r²SCAN+rVV10 gives Cu2TiF8 in C2/m a net magnetic moment of 0.00 μB/atom.

r²SCAN+U+rVV10 gives the (001) facet of triclinic nickel(II) hexafluoroantimonate (NiSb2F12) in #2 (F-terminated, with F, F and Sb beneath) a surface energy of 0.15 J/m2.

r2SCAN predicts that an orthorhombic CoMoW2B3(001) slab in #63 (MoB-terminated, with WB beneath and, on the other side, WB-terminated, with Co beneath) has a mean surface energy of 3.73 J/m² and a mean tensile surface stress averaged over directions of 2.7 N/m.

PBE0 gives the point defect V_In in bixbyite indium(III) oxide in #206 (remark: v_In(+2) can rearrange into a lower defect; the host may rearrange around v_In(+2); the host may rearrange around v_In(+1)) a transition level above valence band (+2/+1) of 0.95 eV.

HSE06 gives the point defect Ti_Ca in triclinic TiCa4N4 in #2 (lattice site 2i, frac. coords [0.26, 0.77, 0.52]) (remark: further charges may be stable) a transition level above valence band (+2/+1) of 2.09 eV and a transition level below conduction band (+2/+1) of 0.39 eV.

HSE06 predicts that the V_O-V_O complex in monoclinic zirconium dioxide has a binding energy (positive if they attract) (v_O(+2) + v_O(+2) → v_O–v_O(+4)) of -0.67 eV, a binding energy (positive if they attract) (v_O(+1) + v_O(+2) → v_O–v_O(+3)) of -0.34 eV, a binding energy (positive if they attract) (v_O(+1) + v_O(+1) → v_O–v_O(+2)) of -0.21 eV, a binding energy (positive if they attract) (v_O(0) + v_O(+1) → v_O–v_O(+1)) of 0.06 eV, a binding energy (positive if they attract) (v_O(0) + v_O(0) → v_O–v_O(0)) of 0.04 eV and a binding energy (positive if they attract) (v_O(-1) + v_O(0) → v_O–v_O(-1)) of 0.26 eV.

r2SCAN predicts that monoclinic Cu2LuO4 in #15 has a nearest neighbours (Cu–O) of 1.83 Å and a nearest neighbours (Lu–O) of 2.31 Å.

r2SCAN gives the random-alloy phase of Pt0.25Pd0.75S in #84 a formation energy of -0.48 eV/atom.

r²SCAN+rVV10 with HSE06 band edges predicts that the point defect Sn_Se in orthorhombic tin monoselenide in #62 has a transition level above valence band (-1/-2) of 0.71 eV and a transition level below conduction band (-1/-2) of 0.34 eV.

r²SCAN+rVV10 with HSE06 band edges gives the point defect Br_Se in monoclinic indium(III) selenide (In2Se3) in #9 (lattice site 4a (0.12 0.42 0.35), growth environment most favourable for its incorporation) a formation energy with Fermi level in mid gap of 0.19 eV.

r²SCAN+U+rVV10 predicts that monoclinic Mn4SiO7TeBr2 in #11 has an energy above hull of 0.0 meV/atom, a density of 4.71 g/cm³ and a formation energy with spin-orbit coupling of -1.962 eV/atom.

r2SCAN predicts that a tetragonal CoYC(101) slab in #131 (terminated by a half layer of Co, with Y beneath) has a moment within spheres of topmost atoms (Co) of 1.64 μB.